Calculated properties

MACE-MPA-0 (machine-learned potential) gives TlSb₂O₄Br in P4/mmm, no. 123 (remark: without LO-TO splitting) a highest optical phonon frequency at Γ of 523 1/cm.
MACE-MPA-0 (machine-learned potential) predicts that Sb₂O₂Te in I4/mmm, no. 139 (remark: without LO-TO splitting) has a highest optical phonon frequency at Γ of 336 1/cm.